First-principles data

With r2SCAN+SOC, we obtain for HfTiTaSn intermetallic [P4mm] a calculated band gap Eg of 0.00 eV.
Calculations on Mg2STe [P3m1] with PBEsol0+SOC yield a calculated band gap Eg of 2.60 eV.
Experimentally, Al0.2Ga0.8N (alloy, P63mc) has an optical gap of 3.88 eV (film, 298 K, n-type, on sapphire, transmission cut-off near 320 nm, optical transmission). Calculations on gallium aluminum nitride (Ga4AlN5) [I-4m2] with DFT-HSE06 yield a calculated band gap Eg of 3.41 eV.
Calculations on NiAu2Zn intermetallic [Fm-3m] with r2SCAN+SOC yield a calculated band gap Eg of 0.00 eV.
Calculations on ScSbO4 [Cmmm] (uniaxial strain ε = -1.6% along [010]) with DFT-HSE06 yield a calculated band gap Eg of 3.36 eV.
With DFT-HSE06, we obtain for lithium yttrium selenide (LiYSe2) [R-3m] a calculated band gap Eg of 2.28 eV.
With DFT-r2SCAN, we obtain for potassium actinium telluride (KAcTe2) [R-3m] a calculated band gap Eg of 2.25 eV.
In the lab, unstrained CdSe (P63mc) shows a band gap of 1.7 eV (300 K). Calculations on wurtzite CdSe [P63mc] (+2% biaxial strain in the (10-10) plane, other dimensions held) with mBEEF yield a calculated band gap Eg of 1.12 eV.